hydroxylated α-cristobalite SiO₂(101) (single silanols, 4.9 OH/nm²), reaction O-SiCl3* + H2 → O-SiHCl2* + HCl (co-reactant's ligand exchange; following O-H* + SiCl4 → O-SiCl3* + HCl; the grafted Si is bonded to one O of the surface), 1.63 nm² cell / r²SCAN+rVV10 (remark: charges from the smooth valence density) / transition-state Bader charge of the reacting silicon atom 2.97 e / transition-state Bader charge of the reacting chlorine atom -0.64 e
(0001) surface of β-Si₃N₄ terminated by F (6.0 nm⁻²) and NH (6.0 nm⁻²), etch step (*N)2SiF2 + CH3F(g) → (*N)SiF3 + *N(CH3) (CH3F breaking the Si-N back bond; once the site has reacted with 1 HF; the site also has a dative bond to *NH2), 1.50 nm² cell / r²SCAN+rVV10 (remark: charges from the smooth valence density) / transition-state Bader charge q of the reacting silicon atom 3.22 e / transition-state Bader charge q of the reacting nitrogen atom -2.08 e / transition-state Bader charge q of the reacting carbon atom 0.04 e / transition-state Bader charge q of the reacting fluorine atom -0.76 e